1. Au4MnWO6 in P-1, #2: PBE+U volume 17 Å3/atom
2. InGaPAs in Pm, +1.2% biaxial strain in the (100) plane: HSE06@PBE calculated E$_{gap}$ 1.1 eV
3. ZrBr$_{4}$ in P2/c, +1.5% (001) biaxial strain: PET-OMat-S+D3(BJ) (machine-learned potential) strain-induced change in total energy 0.884 meV atom⁻¹, average in-plane stress (tensile positive) 0.271 GPa
4. Co2GeSi in P21, +0.75% shear strain between [010] and [001]: MACE-MPA-0 (machine-learned potential) strain-induced change in total energy 0.225 meV atom⁻¹, shear stress 0.830 GPa
5. FeCo2 in P-3m1: GGA-PBEsol volume 11 Å3/atom
6. TiTe$_{2}$, ultrathin sheet: DFT-LDA work function φ 5.0 eV
7. Nb$_{2}$W$_{2}$SSe$_{7}$ in Pm, -2% (001) biaxial strain: GGA-PBE mean density of states in a window of roughly ±0.4 eV centred on E$_{F}$ 0.456 states/eV per atom
8. MgCu$_{2}$ in Fd$\bar{3}$m: DFT-LDA mean density of states in a window of roughly ±0.2 eV centred on E$_{F}$ 0.405 states/eV per atom
9. Sr$_{2}$BiNbO$_{6}$ in P4/mmm: GGA-PBE lattice parameter a 4.278 Å, unit-cell parameter c 8.514 Å, D$_{calc}$ 6.107 g/cm^3, ⟨d$_{NN}$⟩ 2.246 Å
10. NaBiTi2O6 in C2/m, +1% biaxial strain in the (100) plane: r²SCAN electron effective mass 1.65 m₀
11. Ba$_{2}$TiSnO$_{6}$ in P4mm, -0.5% (001) biaxial strain: GGA-PBE (001) out-of-plane strain 0.465 %
12. ZrTiGe$_{4}$O$_{12}$ in C2: MACE-MPA-0 (machine-learned potential) volume 14 Å3/atom
13. Sr2HfPbO6 in Fm-3m: GGA-PBE (remark: without LO-TO splitting) highest Γ-point phonon frequency 774 1/cm
14. YNi$_{2}$B$_{2}$C in I4/mmm, +2% (001) biaxial strain: PET-OMat-S (machine-learned potential) strain-induced change in total energy 6.095 meV atom⁻¹, average in-plane stress (tensile positive) 4.057 GPa
15. SnSrTi$_{2}$O$_{6}$ in P4mm: MACE-MPA-0 (machine-learned potential) (remark: doubtful: it relaxed to a cell whose proportions differ from the given one's by over 8%) frequency of the lowest Γ-point optical mode (negative values denote imaginary frequencies) -56.53 1/cm
16. PdPtNi2 in R-3m: PET-OMat-S (machine-learned potential) elastic constant C$_{44}$ 74.85 GPa, ν$_{VRH}$ 0.318, longitudinal wave velocity of the polycrystalline aggregate 4.848 km/s, transverse elastic wave velocity in the polycrystal 2.506 km/s, elastic Debye temperature θ$_{D}$ 351.9 K
17. Nb$_{3}$Si in Pm$\bar{3}$n, keeping the Mo$_{3}$Si lattice: GGA-PBE ν$_{VRH}$ 0.308, longitudinal wave velocity of the polycrystalline aggregate 7.348 km/s, transverse elastic wave velocity in the polycrystal 3.871 km/s, elastic Debye temperature θ$_{D}$ 525.3 K [lab value: unstrained Nb3Si (A15, Pm-3n): Debye temperature = 310 K]
18. Mo$_{2}$W$_{3}$N$_{5}$ in P$\bar{6}$m2: DFT-LDA (remark: doubtful: it includes the strain energy of another functional's geometry) formation energy per atom -0.6 eV per atom
19. TiTaCo$_{2}$Al$_{8}$ in Imm2, +3% biaxial strain parallel to (001), zero out-of-plane strain: PET-OMat-S (machine-learned potential) strain-induced change in total energy 22.29 meV atom⁻¹, average in-plane stress (tensile positive) 7.502 GPa
20. trigonal Se in P3221, +2% biaxial strain in the (0001) plane, other dimensions held: PBE+D3(BJ) calculated E$_{gap}$ 0.5 eV [lab value: unstrained Se (P3121): band gap = 1.8 eV (0 K)]
21. LaYNb$_{2}$O$_{8}$ in C2: DFT-LDA electron effective mass 1.28 m₀
22. TaW in I4$_{1}$/amd: DFT-LDA (remark: doubtful: it includes the strain energy of another functional's geometry) energy per atom referenced to the Cmmm atomic arrangement 0.886 meV atom⁻¹
23. beta-Si3N4 in P63/m, -1.6% biaxial strain in the (0001) plane: GGA-PBE (remark: doubtful: it includes the strain energy of another functional's geometry) strain-induced change in total energy 24.13 meV atom⁻¹
24. WMoS$_{3}$Te in P3m1, -1.5% (0001) biaxial strain: PBE+D3(BJ) strain-induced change in total energy 7.355 meV atom⁻¹, average in-plane stress (tensile positive) -4.094 GPa
25. GeSi5C6 in P3m1: PET-OMAD-S (machine-learned potential) formation energy per atom -0.2 eV per atom
26. Pb2ZrSnO6 in I4mm, -0.5% biaxial strain in the (001) plane: HSE03 calculated E$_{gap}$ 3.2 eV
27. Ru$_{2}$IrNiSi$_{8}$ in P2/m: DFT-LDA mean density of states in a window of roughly ±0.4 eV centred on E$_{F}$ 0.423 states/eV per atom
28. BaPdAgIn2 in I4mm: GGA-PBEsol (remark: doubtful) unit-cell parameter c 11.87 Å
29. AgSnN in P6$_{3}$mc, keeping the NaSnN lattice: DFT-LDA (remark: doubtful) mean density of states in a window of roughly ±0.2 eV centred on E$_{F}$ 0.048 states/eV per atom
30. RuNbP$_{2}$ in P3m1, under 6 GPa: GGA-PBEsol mean density of states in a window of roughly ±0.2 eV centred on E$_{F}$ 0.926 states/eV per atom, avg. Fermi velocity v$_{F}$ 3.124 10⁵ m/s
31. In3Al3N4As2 in P3m1: r2SCAN+D3(BJ) calculated E$_{gap}$ 0.0 eV
32. Ni$_{3}$AgIn$_{6}$ in P3m1, -3.6% (11$\bar{2}$0) biaxial strain: GGA-PBEsol (remark: doubtful) strain-induced change in total energy 29.98 meV atom⁻¹